Crystal	Symmetry	Functional	Remark	Formation enthalpy [eV per atom]
orthorhombic Ba<sub>3</sub>MgO<sub>4</sub>	Pmmm	MACE-MPA-0 (machine-learned potential)	-	-2.38
trigonal KHf<sub>2</sub>N<sub>3</sub>	P-3m1	PET-OMat-S (machine-learned potential)	-	-1.47
rhombohedral WV<sub>2</sub>C<sub>2</sub>	R-3m	DFT-PBEsol	-	-0.31
orthorhombic Rb<sub>3</sub>K<sub>3</sub>Hg<sub>3</sub>Te<sub>2</sub>Se	Imm2	PBEsol+D3(BJ)	-	-0.80
orthorhombic MnCoIrSn	Pmmm	DFT-PBEsol	-	-0.04
tetragonal SrMgRh<sub>2</sub>N<sub>2</sub>	P4/mmm	RPA@r2SCAN	doubtful: it includes the strain energy of another functional's geometry	-0.22
tetragonal LaHf<sub>2</sub>Zn	P4/mmm	AM05	-	0.04
MgTaSb	P4/nmm	DFT-PBEsol	-	-0.16
rhombohedral InSnO<sub>2</sub>	R-3m	DFT-PBEsol	-	-1.30
Zr6CdGa	Pm-3	hybrid DFT (HSE06)	doubtful: it includes the strain energy of another functional's geometry	-0.19
Cu3Au-type TiIr<sub>3</sub>	-	DFT (r2SCAN)	-	-0.78
tetragonal Mo<sub>4</sub>Ag	I4/m	PET-OMat-S (machine-learned potential)	-	0.34